Simulation summary

## otherwise hydrogen-saturated 2×1 silicon (001) surface, band of the Si-H stretch of SiH bonded to Cl and two Si (one mode per cell) at the reacting site before the step Cl* + H* → HCl(g) (with both atoms from the first of two neighbouring top atoms that aren't dimerised (SiH-Cl and SiH-H); each site atom also has an outer H), supercell cross-section 2.4 nm²
GGA-PBEsol results
mean length of the stretching bonds: 1.511 Å

## amorphous SiO2 surface carrying 4.1 × 10¹⁴ OH/cm², band of the Si-O stretch of OH bonded to Si (mixed with the motion of the slab's own bonds; the lower in wavenumber of 2 such; one mode per cell) at the reacting site before the step O-H* + SiCl4 → O-SiCl3* + HCl, supercell cross-section 1.5 nm²
rev-vdW-DF2 results
remark: one small patch, and a learned potential made the glass
mean length of the stretching bonds: 1.649 Å